Computed values

With MS2, we obtain for CuFe2TiZr2 [I4/mmm, No. 139] (remark: doubtful: it includes the strain energy of another functional's geometry) a ΔH_mix relative to Zr3Fe2Cu (P4/mmm) and Ti3Fe2Cu (P4/mmm) of 38.74 meV atom⁻¹.